O on Se's site next to P on Se's site in 2H-WSe2 (P63/mmc) (2H polytype, at the measured lattice, charge -1, C3v symmetry, local vibrational mode: the highest of 5) was studied in DFT-r2SCAN, where its harmonic vibrational frequency equals 552 cm^-1 and its ω_harm (¹⁶O→¹⁸O at defect O) equals 524 cm^-1.

Within HSE06-D3(BJ), the band of the bend of OH bonded to Si (one mode per cell) at the reacting site before the step O-H* + SiMe3(NMe2) → O-SiMe3* + HNMe2 on α-quartz SiO2(10-10) with 7.6 vicinal silanols per nm² (1.3 nm² cell) (remark: such values missed their lab check in r2SCAN+rVV10) is found to have a harmonic frequency of 1009 cm^-1.

Within DFT-PBEsol, the band of the skeletal bend at CH bonded to two C and Hf (the lower in wavenumber of 2 such; 2 modes per cell) at the reacting site after the step HfCp(NMe2)3 → Hf(C5H5)(NMe2)2* + NMe2* on clean Si(100)-p(2×2) with buckled dimers (cell area 1.2 nm²) (remark: the product may have lower forms) is found to have an intensity-weighted ⟨ν̃_harm⟩ of 606 cm^-1.

Within r2SCAN+rVV10, the band of the symmetric C-H stretch of CH3 bonded to Si (3 modes per cell) at the reacting site after the step O-H* + SiMe3(NMe2) → O-SiMe3* + HNMe2 on hydroxylated (1-102) surface of α-Al2O3 at OH coverages of 4.1 nm⁻² (terminal) and 4.1 nm⁻² (bridging) (cell area 1.2 nm²) (remark: such values missed their lab check in r2SCAN+rVV10; the product may have lower forms) is found to have an intensity-weighted ⟨ν̃_harm⟩ of 2975 cm^-1, an anharmonicity-corrected wavenumber (Morse model) of 2843 cm^-1 and a harmonic wavenumber after deuteration (H → D) of 2140 cm^-1.

Within DFT-r2SCAN, Ga-site B complexed with Ga-site Fe in wurtzite GaN (charge 0, C1 symmetry, local vibrational mode: the 4th highest of 7, mostly of atoms other than the defect's B, in a phonon gap) (remark: its lab check passed, but had no case like this) is found to have a harmonic vibrational frequency of 523 cm^-1.

S-site Cl complexed with S-site N in molybdenite (MoS2) (P6_3/mmc, hexagonal) (2H polytype, at the measured lattice, charge 0, C3v symmetry, local vibrational mode: the highest of 3, 2-fold degenerate) was studied in RPBE, where its harmonic vibrational frequency equals 576 cm^-1.

Within DFT-r2SCAN, Si-site B complexed with Si-site P in 3C-SiC (F-43m, cubic) (3C polytype, charge 0, Cs symmetry, local vibrational mode: the 3rd highest of 4, in a phonon gap) (remark: its lab check passed, but had no case like this) is found to have a harmonic vibrational frequency of 692 cm^-1 and an ω_harm (defect B: ¹¹B → ¹⁰B) of 699 cm^-1.

A substitutional Ge atom complexed with a substitutional O atom in diamond (C) (charge -2, Cs symmetry, local vibrational mode: the only one found about its light atoms, mainly a stretch of C-O) was studied in RPBE at r2SCAN's lattice, where its harmonic vibrational frequency equals 1646 cm^-1.

Within DFT-r2SCAN, interstitial H next to interstitial O in HfO2 (Pca21) (charge -1, at a 3-fold site of O, C1 symmetry, local vibrational mode: the highest of 3, mainly a stretch of O-H) (remark: rough, as the stretch pulls hard on its neighbours) is found to have a harmonic vibrational frequency of 3278 cm^-1, a harmonic frequency with the defect's H replaced by D of 2385 cm^-1 and an ω_harm (¹⁶O→¹⁸O at defect O) of 3267 cm^-1.

The band of the W-O stretch of O bonded to Ga and W (mixed with the Ga-O stretch of O bonded to Ga and W; one mode per cell) at the reacting site after the step O-WF5* + H2O → O-WF4(OH)* + HF (earlier: WF6 binds at O-H and loses F as HF) on amorphous InGaZnO4 with 6.9 OH/nm² (cell area 1.2 nm²) was studied in DFT-PBEsol (remark: such values missed their lab check in r2SCAN+rVV10; one small patch, and a learned potential made the glass; the product may have lower forms), where its harmonic frequency equals 838 cm^-1.

C on P's site next to O on P's site in zinc-blende InP (F-43m) (charge 0, Cs symmetry, local vibrational mode: the 3rd highest of 6, mainly a stretch of In-C) was studied in RPBE at r2SCAN's lattice (remark: the structure may be metastable in r2SCAN), where its harmonic frequency calculated in the 64-atom host supercell with one k-point equals 481 cm^-1.

Within DFT-PBEsol, the band of the symmetric N-H stretch of NH2 bonded to Si (the higher in wavenumber of 2 such; one mode per cell) at the reacting site after the step N-H* + SiMe3(NMe2) → N-SiMe3* + HNMe2 on amorphous Si3N4 with 4.3 NH2 and 4.3 NH per nm² (1.2 nm² cell) (remark: such values missed their lab check in r2SCAN+rVV10; one small patch, and a learned potential made the glass; the product may have lower forms) is found to have a harmonic frequency of 3379 cm^-1.

The band of the bend of OH bonded to Hf and two Zr (mixed with the bend of OH bonded to two Zr; the higher in wavenumber of 2 such; one mode per cell) at the reacting site after the step O-H* + HfCl4 → O-HfCl3* + HCl on hydroxylated m-ZrO2(001) surface at a bridging OH coverage of 7.5 nm⁻² (cell area 1.1 nm²) was studied in r2SCAN+rVV10 (remark: such values missed their lab check in r2SCAN+rVV10; the product may have lower forms), where its harmonic frequency equals 768 cm^-1.

Within RPBE at r2SCAN's lattice, O on As's site next to Si on Ga's site in zinc-blende GaAs (F-43m) (charge +2, Cs symmetry, local vibrational mode: the highest of 4, shared by the defect's O and Si) is found to have a harmonic frequency calculated in the 64-atom host supercell with one k-point of 797 cm^-1.

Within HSE06 at r2SCAN's lattice, In-site Mo complexed with O-site N in bixbyite In2O3 (charge +2, C1 symmetry, local vibrational mode: the 2nd highest of 4 found about its light atoms, mostly of atoms other than the defect's N) (remark: its lab check passed, but had no case like this) is found to have a harmonic vibrational frequency of 682 cm^-1.

The band of the antisymmetric C-H stretch of CH3 bonded to N (the higher in wavenumber of 2 such; 3 modes per cell) at the reacting site after the step Ge-H* + Hf(NMe2)4 → Ge-Hf(NMe2)3* + HNMe2 on Ge(111) slab with a single H atom adsorbed on every top-layer atom (cell area 1.2 nm²) was studied in rev-vdW-DF2 (remark: the product may have lower forms), where its intensity-weighted ⟨ν̃_harm⟩ equals 3016 cm^-1.

Within DFT-PBEsol, the band of the antisymmetric Al-O stretch of O bonded to three Al (the lower in wavenumber of 2 such; one mode per cell) at the reacting site after the step MoO2Cl2 → MoOCl2* + O* on clean Al(111) (cell area 1.1 nm²) (remark: such values missed their lab check in r2SCAN+rVV10; the product may have lower forms) is found to have a harmonic frequency of 526 cm^-1.

Within RPBE at r2SCAN's lattice, interstitial B in c-BN (charge 0, C2v symmetry, local vibrational mode: the highest of 3, mainly a stretch of N-B) is found to have a harmonic vibrational frequency of 1765 cm^-1.

Within DFT-r2SCAN, La-site Ge complexed with an interstitial H atom in hexagonal La2O3 (P-3m1, trigonal) (charge +2, C1 symmetry, further mode above the host's phonon bands: the 2nd highest of 4, largest on an O with 1 Ge, 3 La and 7 O as neighbours) is found to have a harmonic vibrational frequency of 698 cm^-1.

The band of the wag of CH2 bonded to C and Ru (the higher in wavenumber of 2 such; one mode per cell) at the reacting site after the step Ru(dmbd)(CO)3 → Ru(dmbd)(CO)2* + CO* (dmbd = 2,3-dimethylbutadiene) on clean Mo(110) (cell area 1.1 nm²) was studied in rev-vdW-DF2 (remark: such values missed their lab check in r2SCAN+rVV10; the product may have lower forms), where its harmonic frequency equals 914 cm^-1.

The band of the scissor of CH2 bonded to two Ir (one mode per cell) at the reacting site after the step Me* → CH2* + H* (earlier: Me is adsorbed alone) on clean Ir(111) (cell area 1.0 nm²) was studied in r2SCAN+rVV10 (remark: such values missed their lab check in r2SCAN+rVV10; other bonds also changed, which the equation doesn't show; the product may have lower forms), where its harmonic frequency equals 1387 cm^-1 and its harmonic wavenumber after deuteration (H → D) equals 1026 cm^-1.